gaseous OsS3⁻, doublet, anion of: osmium trisulfide by ωB97X-D3(BJ) -> shortest centre–ligand Os–S bond distance 2.080 Å, longest centre–ligand distance r_max(Os–S) 2.106 Å, minimum bond angle θ(S–Os–S) 115 degrees, largest angle subtended at Os by two S atoms 123 degrees